Simulation summary

[HSE06@PBE] K₂S (P6₃/mmc): calculated direct gap E_g,dir = 3.640 eV
[GFN1-xTB (tight binding)] Si₄CGe₃ (Amm2), uniaxial [100] strain of -1.5%: calculated energy gap = 0.00 eV
[PBEsol] L12 LaSn₃ (Pm-3m), uniaxial [001] strain of +2.25% (remark: without LO-TO splitting): maximum zone-center phonon frequency (no LO-TO splitting) = 147 cm^-1
[r2SCAN] ordered ZnS₀.₂₅Se₀.₇₅ (P-6m2): calculated energy gap = 1.07 eV